Task: estimate the r2SCAN result for a near-interface O vacancy in SiO₂/Si₃N₄ (a-SiO₂ side, 5.2 Å from interface 2, site with 2 Si nearest neighbors) (remark: one site in one model; a metastable level in HSE06; not converged with the cell's size; the same calculation in HSE06 missed its lab check).
Answer: transition level above valence band of amorphous Si3N4 (+2/+1) 0.47 eV